CuAlTe2 (Pm) by r2SCAN+rVV10 → Cu 3d orbital occupancy per atom 9.8, occupied Cu 3d band center relative to the valence band maximum -2.77 eV, Al 3p orbital occupancy per atom 2.0, Te 5s orbital occupancy per atom 1.7, occupied Te 5s band center relative to the valence band maximum -11.45 eV, Te 5p orbital occupancy per atom 4.4
Li2Ba2SbAs (P-6m2) by r2SCAN+rVV10 shifted to the HSE06 gap → refractive index extrapolated to infinite wavelength 2.87, optical permittivity ε_opt 8.25, real part of the complex refractive index at 589 nm 3.83, optical anisotropy Δn in the long-wavelength limit 0.181, Δn(589 nm) 0.288, direct-transition absorption onset at α = 1 × 10⁴ cm⁻¹ 1.52 eV
Rb2NaUSe4 (P2/m, No. 10) by r2SCAN+rVV10 shifted to the HSE06 gap → refractive index extrapolated to infinite wavelength 2.30, optical permittivity ε_opt 5.28, real part of the complex refractive index at 589 nm 2.56, optical anisotropy Δn in the long-wavelength limit 0.293, Δn(589 nm) 0.471, direct-transition absorption onset at α = 1 × 10⁴ cm⁻¹ 1.89 eV
RhIn5 (I4/mcm, No. 140) by DFT-r2SCAN → heat of formation -0.26 eV/atom
Ba4UPu3O12 (P-1) by r2SCAN+U → site-resolved magnetic moment (U) 0.91 μB
BiCm3Sn4O14 (R-3m, No. 166) by DFT-r2SCAN → Bi 6s orbital occupancy per atom 1.9, occupied Bi 6s band center relative to the valence band maximum -8.66 eV, Bi 6p orbital occupancy per atom 1.2, occupied Bi 6p band center relative to the valence band maximum -4.32 eV, occupation number n_6d per Cm atom 1.1, occupied Cm 6d band center relative to the VBM -3.47 eV
PrCuSn2 (Cmcm, No. 63) by DFT-r2SCAN → shortest Cu–Sn bond length 2.49 Å, shortest Pr–Sn bond length 3.39 Å
RbZnRhF6 (Imma) by r2SCAN shifted to the HSE06 gap → refractive index extrapolated to infinite wavelength 1.58, optical permittivity ε_opt 2.50, real part of the complex refractive index at 589 nm 1.60, optical anisotropy Δn in the long-wavelength limit 0.047, Δn(589 nm) 0.067, Abbe number V_d 30
Nb4VIr5 (P4/mmm, No. 123) by DFT-r2SCAN → Nb 4d orbital occupancy per atom 4.2, occupied Nb 4d band center relative to the Fermi level -2.69 eV, V 3d orbital occupancy per atom 3.8, occupied V 3d band center relative to the Fermi level -2.60 eV, Ir 5d orbital occupancy per atom 7.9, occupied Ir 5d band center relative to the Fermi level -3.33 eV
CaYO2Cl (C2/m, No. 12) by DFT-r2SCAN → hole mass along the b-axis 2.0 m₀, hole effective mass at 17 degrees from the crystallographic a direction 2.4 m₀, effective hole mass along a direction tilted 17° from the normal to the a–b plane 10 m₀
Y2Sc2C2N (C2/m, No. 12) by DFT-r2SCAN → electric field gradient V_zz at C 1.36 ×10²¹ V/m², asymmetry parameter η of the C EFG tensor 0.13, electric field gradient V_zz at N -2.22 ×10²¹ V/m², asymmetry parameter η of the N EFG tensor 0.21, abs(C_Q) for N 1.10 MHz, highest N NQR frequency 0.881 MHz
CoU2F10·8H2O (P2_1/c, No. 14) by r2SCAN+U+rVV10 → Bader volume averaged over Co sites 9.3 Å³, Bader volume averaged over U sites 14.9 Å³, Bader volume averaged over O sites 16.8 Å³, Bader volume averaged over H sites 1.7 Å³, Bader volume averaged over F sites 13.2 Å³